Formula & Case & Method & Shortest bond length from Au to the ligand's ring N [Å] & Longest bond length from Au to the ligand's ring N [Å] & Bond length from Au to water [Å] \\
\hline
[Au(C$_2$H$_3$N$_3$)$_2$(H$_2$O)$_2$]3+ (solvent: water) & square planar, singlet, ligand bound by 2 ring N, protonated at ring N ×2; ligand, in any protonation state: 1,2,4-triazole & B3LYP-D4/C-PCM with no outer waters & 1.986 & 1.993 & 2.045 \\